{"formula": "intermetallic MnCuZnGa", "sg": "F-43m", "xc": "r2SCAN meta-GGA", "site-resolved magnetic moment (Mn) [μ_B]": 3.65, "site-resolved magnetic moment (Zn) [μ_B]": -0.03, "site-resolved magnetic moment (Ga) [μ_B]": -0.07}
{"formula": "intermetallic Fe4Pd4Pt", "sg": "I4/mmm", "xc": "r2SCAN meta-GGA", "site-resolved magnetic moment (Fe) [μ_B]": 3.30, "site-resolved magnetic moment (Pd) [μ_B]": 0.37, "site-resolved magnetic moment (Pt) [μ_B]": 0.42}
{"formula": "europium neptunium oxide (EuNpO4)", "sg": "C2/c", "xc": "r2SCAN+U", "site-resolved magnetic moment (Eu) [μ_B]": 5.98, "site-resolved magnetic moment (Np) [μ_B]": 1.77}
{"formula": "sodium strontium neptunium oxide (Na3Sr2NpO6)", "sg": "C2/m", "xc": "r2SCAN meta-GGA", "site-resolved magnetic moment (Np) [μ_B]": 1.83}
{"formula": "Mn3AuN", "sg": "Pm-3m", "xc": "r2SCAN meta-GGA", "site-resolved magnetic moment (Mn) [μ_B]": 3.29, "site-resolved magnetic moment (Au) [μ_B]": 0.09, "site-resolved magnetic moment (N) [μ_B]": -0.07}
{"formula": "intermetallic Zr2FeCo6", "sg": "C2/m", "xc": "r2SCAN meta-GGA", "site-resolved magnetic moment (Zr) [μ_B]": -0.37, "site-resolved magnetic moment (Fe) [μ_B]": 2.63}
{"formula": "iron nickel boride (FeNi2B)", "sg": "Pnma", "xc": "r2SCAN meta-GGA", "site-resolved magnetic moment (Fe) [μ_B]": 2.76, "site-resolved magnetic moment (Ni) [μ_B]": 0.33, "site-resolved magnetic moment (B) [μ_B]": -0.07}
{"formula": "intermetallic Sc2ZrNi9", "sg": "P6_3/mmc", "xc": "r2SCAN meta-GGA", "site-resolved magnetic moment (Sc) [μ_B]": -0.05, "site-resolved magnetic moment (Zr) [μ_B]": -0.06}
{"formula": "strontium manganese rhodium germanide (Sr2MnRh3Ge4)", "sg": "P-4m2", "xc": "r2SCAN meta-GGA", "site-resolved magnetic moment (Mn) [μ_B]": 3.61}
{"formula": "cesium niobium fluoride (Cs3NbF7)", "sg": "Cm", "xc": "r2SCAN meta-GGA", "site-resolved magnetic moment (Nb) [μ_B]": 0.51}
{"formula": "Cs2TlMoF6", "sg": "Fm-3m", "xc": "r2SCAN+U", "site-resolved magnetic moment (Mo) [μ_B]": 1.74, "site-resolved magnetic moment (F) [μ_B]": 0.03}
{"formula": "lithium titanium telluride (LiTiTe2)", "sg": "P-3m1", "xc": "r2SCAN meta-GGA", "site-resolved magnetic moment (Ti) [μ_B]": 0.93, "site-resolved magnetic moment (Te) [μ_B]": -0.06}
{"formula": "intermetallic Ni2NbAl", "sg": "P6_3/mmc", "xc": "r2SCAN meta-GGA", "site-resolved magnetic moment (Ni) [μ_B]": 0.06}
{"formula": "intermetallic Y2Mg2In", "sg": "Cmmm", "xc": "r2SCAN meta-GGA", "site-resolved magnetic moment (Y) [μ_B]": 0.34, "site-resolved magnetic moment (Mg) [μ_B]": 0.05}
{"formula": "manganese vanadium selenide (MnVSe4)", "sg": "P2/m", "xc": "r2SCAN+rVV10", "site-resolved magnetic moment (Mn) [μ_B]": 3.29, "site-resolved magnetic moment (V) [μ_B]": 1.42}
{"formula": "Ti3FeIr2GaAl2", "sg": "Amm2", "xc": "r2SCAN meta-GGA", "site-resolved magnetic moment (Fe) [μ_B]": 2.15}